Simulation summary

Calculations on a surface Hf atom (bonded to 6 O, and to F of the adsorbate; 1.0 Å below the adsorbate-free surface's top heavy atom; Hf-O 2.00 to 2.36 Å, Hf-adsorbate F 1.97 Å) beside reacted NF3 (split into NO (with O from the slab, on O) and 3 × F (on Hf)) on hydroxylated m-HfO$_{2}$(001) at a bridging OH coverage of 7.6 nm⁻² (coverage 0.95 × 10¹⁴ cm⁻²) with PBEsol ΔSCF on r2SCAN+rVV10 geometries (remark: its lab check passed, but had no case like this; its calibration, in a metal, may not carry over; other products may be lower; less sure for a transition metal in a compound) yield a BE(Hf 4f7/2) relative to E$_{vac}$ of the surface prior to adsorption (single-line experimental calibration) of 20.90 eV.